Computed values

1. YIrTe in F-43m: r2SCAN meta-GGA E_f -1.01 eV per atom